Calculated properties

Task: estimate the DFT-r2SCAN result for a neutral tungsten vacancy defect (VW) (next to 4 Mo, 4 Ni and 4 W) in ordered W1.5Mo1.5Ni in P4mm (32-atom cell, from the pure elements).
Answer: defect formation energy 2.33 eV

Q: What does r2SCAN+rVV10 give for wurtzite InAs in P63mc?
A: The calculated electronic gap between occupied and empty levels is 0.184 eV.